- monoclinic Mg$_{2}$Au$_{3}$Ga$_{2}$ (space group C2/m): r²SCAN optical reflectivity R at 450 nm 64 %, optical reflectivity R at 550 nm 60 %, optical reflectivity R at 633 nm 62 %, optical reflectivity R at 650 nm 62 %
- tetragonal ZrTi$_{4}$Co$_{5}$ (space group P4/mmm): r²SCAN optical reflectivity R at 450 nm 54 %, optical reflectivity R at 550 nm 49 %, optical reflectivity R at 633 nm 48 %, optical reflectivity R at 650 nm 48 %
- tetragonal MgCuAgAu (space group P4/nmm): r²SCAN optical reflectivity R at 450 nm 47 %, optical reflectivity R at 550 nm 82 %, optical reflectivity R at 633 nm 88 %, optical reflectivity R at 650 nm 89 %
- orthorhombic LaMgNiIn$_{3}$ (space group Pmma): r²SCAN optical reflectivity R at 450 nm 56 %, optical reflectivity R at 550 nm 60 %, optical reflectivity R at 633 nm 65 %, optical reflectivity R at 650 nm 65 %